compound & symmetry & system & method & volume per atom [Å3/atom] \\
\hline
MgHg2ZnSe4 & R3m & +0.8% uniaxial strain along [0001] & DFT (LDA) & 26.0 \\
HfZrCB & P4/mmm & - & DFT (LDA) & 12.9 \\